Computed values

We ran r²SCAN+rVV10 on the (112) facet of tetragonal MgAlTe2I (space group I-42d) (remark: may be polar) and found that its surface energy is 0.47 J/m².

When the (221) facet of tetragonal LaSc8Mg23 (space group P4/mmm) is calculated with r2SCAN meta-GGA, the surface energy is 1.04 J/m².

When the (0001) facet of rhombohedral TaNb2Au2C2 (space group R-3m) is calculated with r2SCAN meta-GGA (remark: on (0001), next to Au), the energy of H2O's fragments side by side in r2SCAN is 0.87 eV.

We ran r2SCAN meta-GGA on UReB4 (space group Pmmm) and found that its density is 11.90 g/cm³, its energy above competing phases is 290 meV/atom, its cohesive energy is 6.58 eV/atom and its states at Fermi level is 0.34 per eV per atom.